DFT results

* TiWZn$_{6}$ (No. 123), under biaxial strain of +1% in the (001) plane: LDA mean atomic volume 13.7 A^3/atom